Simulation summary

crystal; symmetry; system; functional; remark; result
aqueous [LaF5]²⁻; -; trigonal bipyramidal, singlet; B3LYP-D4/C-PCM with no outer waters; -; "smallest bond length between La and F 2.338 Å; longest La–F bond 2.380 Å"
a (111) superlattice of perovskite SrTiO3 and LaAlO3; -; 3 and 1 cation planes in turn, stress-free, space group P1, pseudocubic axes a ≤ b ≤ c, single domain at 0 K and fixed strain; r2SCAN+rVV10 with PBEsol's Born charges and ε∞; "this method missed its lab check; the cell is polar, so this may be a frozen ferroelectric's response; omits the quantum motion that keeps real SrTiO3 non-polar"; "relative permittivity perpendicular to the layers, evaluated between ±1 MV/cm 70.0; polarization induced by 1 MV/cm (normal to the layers, in the stiffer sense) 5.66 μC/cm²; energy density stored at 1 MV/cm (normal to the layers, in the stiffer sense) 2.75 J/cm³; polarization induced by 1 MV/cm (normal to the layers, in the softer sense) 6.55 μC/cm²; energy density stored at 1 MV/cm (normal to the layers, in the softer sense) 3.33 J/cm³"
alpha-cristobalite SiO2 (101) surface, single silanol coverage 4.9 /nm²; -; "reaction O-Zr(NMe2)3* → O-Zr(NMe2)(NMeCH2)* + HNMe2 (hydrogen transfer between ligands; following O-H* + Zr(NMe2)4 → O-Zr(NMe2)3* + HNMe2; the grafted Zr is bonded to one O and one OH of the surface), 1.63 nm² surface cell"; transition-state theory on r2SCAN+rVV10; "not checked against measurements; a lower path may exist"; "common logarithm of the reaction rate constant over the barrier (s⁻¹) at T = 100 °C -4.0; common logarithm of the reaction rate constant over the barrier (s⁻¹) at T = 200 °C -0.6; common logarithm of the reaction rate constant over the barrier (s⁻¹) at T = 300 °C 1.7; common logarithm of the reaction rate constant over the barrier (s⁻¹) at T = 400 °C 3.3"
heavily germanium-doped GaN (P63mc, 6.25% of the gallium replaced, 2.7×10²¹ dopant atoms/cm³); -; neutral dopants arranged periodically, fixed undoped r2SCAN cell, without spin-orbit interaction; LAK on r2SCAN geometries; the same calculation in HSE06 missed its lab check; "optical effective mass of electrons m*_opt 0.624 m_0; unscreened plasma energy ħω_p 2.46 eV"
gaseous cyclo[C(CH(CH3)2)CH2CH2C(CH3)CHCH]; -; 10 Pa in 100 Pa of N2; unimolecular rate theory on r2SCAN-D4//PBE0-D3(BJ); "the same calculation in ωB97M-V missed its lab check on main-group rates; faster routes may be missing"; "lg(k_upper / s⁻¹) at 100 °C, one-step unimolecular decomposition, sum over channels -13.6; lg(k_upper / s⁻¹) at 200 °C, one-step unimolecular decomposition, sum over channels -6.6; lg(k_upper / s⁻¹) at 300 °C, one-step unimolecular decomposition, sum over channels -2.1; lg(k_upper / s⁻¹) at 400 °C, one-step unimolecular decomposition, sum over channels 1.1; temperature giving an upper bound of 0.01 s⁻¹ on the total first-order rate constant for one-step unimolecular decomposition 300 °C"
amorphous In-Zn oxide (In:Zn = 1:3); -; "Zn atom (bonded to 4 O; 3.31 Å from the defect) at an O vacancy (charge 0; the missing O was bonded to 2 In and 2 Zn; nearest metals In at 1.4 Å, Zn at 2.1 Å, In at 2.7 Å, Zn at 3.2 Å and Zn at 3.3 Å)"; r²SCAN; "such values missed their lab check; a learned potential made the glass; includes a lasting rearrangement of the glass; the sign means little, as η is near 1"; "⁶⁷Zn quadrupole coupling constant (C_Q) -15.9 MHz; η (EFG) 0.98"
H interstitial in amorphous Ga-Zn-O (Ga:Zn = 5:1); -; q = -1, O–H group with O–Ga = 1.94, 2.03 Å, O–Zn = 2.10 Å, H···O = 1.48 Å to the next O; r²SCAN; "a learned potential made the glass; this method's wavenumbers just missed their lab check"; "calculated harmonic O-H stretch frequency 2634 cm⁻¹; R_O-H 1.019 Å; Bader charge of H 0.64 e"
a-InGaO (In:Ga = 1:1); -; "In atom (bonded to 5 O; 2.45 Å from the defect) at an O vacancy holding one H (charge +1; as H on metal; the missing O was bonded to 3 In; nearest metals In at 2.0 Å, In at 2.1 Å, In at 2.5 Å, Ga at 3.2 Å and In at 3.5 Å)"; r²SCAN; "not checked against measurements; a learned potential made the glass; without the cell's charged background, about 0.2 eV higher per unit of positive charge; with the core hole its sign may differ"; "initial-state indium 1s core-electron binding energy minus its mean value in the film without defects 0.84 eV; In 1s binding energy shift in the initial-state approximation, relative to the same atom without the defect 0.59 eV"
reaction intermediate of MoOCl4 + BH3 → MoH(O)Cl3 + BH2Cl (ligand exchange, gas phase); -; 2S+1 = 1, both reactant-side and product-side bonds present; r2SCAN-D4//ωB97X-D3(BJ); not checked against measurements; 298 K enthalpy referenced to the isolated reactants -70.5 kJ/mol
dissociative electron attachment to gas-phase GeCl3(O2CH) yielding rearranged GeCl2(O2CH)⁻ and Cl; -; -; PBE0-D3(BJ)//ωB97X-D3(BJ); not checked against measurements; thermodynamic energy threshold E_thr at 0 K -0.13 eV
(-111) facet of monoclinic HfO2 hydroxylated to 2.3 terminal and 2.3 bridging OH sites per nm²; -; "band of the skeletal bend at W bonded to five F and two O (mixed with the Hf-F stretch of F bonded to Hf and W; the highest in wavenumber of 3 such; one mode per cell) at the reacting site after the step O-H* + WF6 → O-WF5* + HF, cell area 1.3 nm²"; r2SCAN+rVV10; "not checked against measurements; the product may have lower forms"; infrared intensity I⊥ (per cell, field perpendicular to the surface plane) 33 km/mol
an O vacancy in amorphous In-Ga-Zn oxide (In:Ga:Zn = 3:1:2); -; 168-atom sample no. 5; DD-PBE0 + transition-state theory with r2SCAN prefactors; "a learned potential made the glass; not checked against measurements; the highest saddle's energy is only estimated"; "base-10 logarithm of the defect diffusivity in cm²/s at 100 °C in the +2 charge state -15.4; base-10 logarithm of the defect diffusivity in cm²/s at 200 °C in the +2 charge state -12.4; base-10 logarithm of the defect diffusivity in cm²/s at 300 °C in the +2 charge state -10.5; base-10 logarithm of the defect diffusivity in cm²/s at 400 °C in the +2 charge state -9.2"
vacuum-separated ZrO2 (-101) slab containing 8 cation layers and constructed from the monoclinic structure (space group P21/c); -; H2O coverage of 2 per 35 Å² on each side; r2SCAN+rVV10; "not checked against measurements; sensitive to the arrangement of H"; "size of the vacuum-level shift from one face to the other 0.00 eV; Δ(E_vac − E_VBM) relative to the bare film (bulk VBM, mean of the two faces) -0.08 eV"
wurtzite GaN; P63mc; B on Ga's site next to a vacancy of Ga, charge 0, spin 3/2, about C1 symmetry, nucleus: N with 1 B at 1.60 Å and 2 Ga at 1.99 to 2.00 Å, with the most spin; r2SCAN on HSE06 geometries; in a test radical the isotropic part was over 25% off the all-electron value; "¹⁴N isotropic hyperfine coupling constant 20.0 MHz; ¹⁴N anisotropic hyperfine constant b (A∥ = a + 2b) 12.6 MHz"
gaseous GeH2(PMe3); -; name: dihydrido(trimethylphosphine)germanium; ωB97M-V//ωB97X-D3(BJ); "not checked against measurements; the ion is at best metastable"; VDE of the anion (dissociated into weakly bound fragments) 1.22 eV
gas-phase reaction e + CHFClBr → CHFCl + Br⁺ + 2e; -; -; B2GP-PLYP-D3(BJ)//ωB97X-D3(BJ); this method's mean absolute error is over its lab check's limit; thermodynamic energy threshold E_thr at 0 K 14.32 eV